Simulation summary

| crystal | symmetry | case | theory | result |
|---|---|---|---|---|
| (001)-oriented ordered Cs0.5Li0.5Cl surface | P4/nmm | 9.4 Å slab | r2SCAN meta-GGA | computed band gap 5.80 eV |
| La2RuSi | R3m | (11-20) surface, 8.4 Å film | DFT (PBEsol) | work function 3.24 eV |